Computed values

Q: What does hybrid DFT (HSE06) give for triclinic ordered Cs0.5Rb0.5Se3 (P1)?
A: The mean nearest-neighbour (NN) distance of rubidium for a coordination number of 11 is 3.890 angstrom.